Calculated properties

compound	symmetry	measured	functional	electron-phonon resistivity at 300 K [μΩ-cm]
Zr3Be2Ge2	Immm	-	PBEsol	20.3
Sc₂Mg₁₂N₃	No. 166	-	PBEsol	10.3
La₆YCd	No. 155	-	r2SCAN	294.8
RhBi₃	No. 62	-	r2SCAN	86.5
Zr₃B₄S	No. 194	-	r2SCAN	10.6
KHg2	Imma	-	r2SCAN	56.5
Sc₄HfN₅	No. 87	-	r2SCAN	11.0
CaAu₄Zn₂	No. 139	-	r2SCAN	17.5
Ta3MoTc3	Cmmm	-	r2SCAN	5.3
KZr₅N₆	No. 187	-	r2SCAN	134.3
SmOs4B4	P42/n	-	r2SCAN	223.7
Ni₂InP	No. 59	-	PBEsol	23.1
CaAg₁₁Al	No. 12	-	r2SCAN	10.1
Zr5ReOs4	R-3m	-	r2SCAN	3.2
LiCu	No. 166	-	r2SCAN	10.1
CoNiSi4	P4/mmm	-	PBEsol	6.9
Zr₇B₁₀S₂	No. 164	-	r2SCAN	10.3
ordered Hf₀.₅Zr₀.₅N	No. 166	-	r2SCAN	18.6
Ni₅Be₄Si₂	No. 164	-	r2SCAN	10.7
YRh₂Si₂	No. 139	-	r2SCAN	18.8
ZrNbC₂	No. 129	Zr0.5Nb0.5C (alloy, Fm-3m): resistivity = 68 μΩ cm (before irradiation)	PBEsol	32.5
KIr2As2	I4/mmm	-	r2SCAN	30.1
Dy₃GaSn₄	No. 174	-	r2SCAN	32.8
LiCa2Ni3H9	P-3m1	-	PBEsol	3.7
Zr₂NbBeB₅	No. 156	-	PBEsol	8.5
Zr₂TaBeB₅	No. 156	-	r2SCAN	8.6
Ni₃PtZn₄	No. 123	-	r2SCAN	4.0
PrCu₂Al₃	No. 191	-	r2SCAN	18.3
CaScAlSi₂	No. 62	-	r2SCAN	29.6
ReRu₃Si₄	No. 229	-	r2SCAN	12.2
Hf₂TiC₃	No. 164	-	r2SCAN	14.2
MgAgAl	No. 63	-	r2SCAN	14.9